{"compound": "Ru(0001), with a quarter layer of O in hcp hollows (2×2)", "system": "surface Ru atom (bonded to 9 Ru, and to N of the adsorbate; 1.1 Å below the adsorbate-free surface's top heavy atom) beside intact adsorbed HNEt2, coverage 0.99 per nm²", "method": "PBEsol ΔSCF on r2SCAN+rVV10 geometries", "remark": "its lab check passed, but had no case like this", "Ru 3d5/2 binding energy (referenced to the Fermi level, calibrated to one measured line) [eV]": 279.71, "ΔEB(Ru 3d5/2) relative to the substrate line [eV]": -0.28}